Computed values

| Compound | Space group | Method | Average DOS within approximately ±0.2 eV of the Fermi level [states/eV per atom] |
|---|---|---|---|
| tetragonal AlYSi | No. 109 | GGA-PBEsol | 0.126 |